Calculated properties

dhcp Al, biaxially strained by +3% in the (0001) plane, cell otherwise fixed; PBEsol (remark: without LO-TO splitting); highest optical phonon frequency at Γ: 303 cm^-1
AlTaO4 (space group Cmmm), at 6 GPa; PBEsol (remark: without LO-TO splitting); highest optical phonon frequency at Γ: 872 cm^-1
monoclinic PtHfS<sub>4</sub> (space group No. 10), ε = -4.5% along [001], all other strain components zero; PBE+D3(BJ) (remark: without LO-TO splitting); highest optical phonon frequency at Γ: 363 cm^-1
Al2TeSe (space group R3m); PET-MAD-S 1.6+D3(BJ) (machine-learned potential) (remark: without LO-TO splitting); highest optical phonon frequency at Γ: 439 cm^-1
hexagonal Na<sub>6</sub>SbBi (space group No. 187), ε = +2% along [0001], all other strain components zero; PET-MAD-S 1.6 (machine-learned potential) (remark: without LO-TO splitting); highest optical phonon frequency at Γ: 189 cm^-1
trigonal CV<sub>2</sub> (space group No. 164); r2SCAN (remark: without LO-TO splitting); highest optical phonon frequency at Γ: 685 cm^-1
rhombohedral InLiCl<sub>4</sub> (space group No. 166), under an applied pressure of 2 GPa; PBEsol (remark: without LO-TO splitting); highest optical phonon frequency at Γ: 345 cm^-1
double perovskite Ba2ScNbO6 (space group Fm-3m); PBEsol (remark: without LO-TO splitting); highest optical phonon frequency at Γ: 794 cm^-1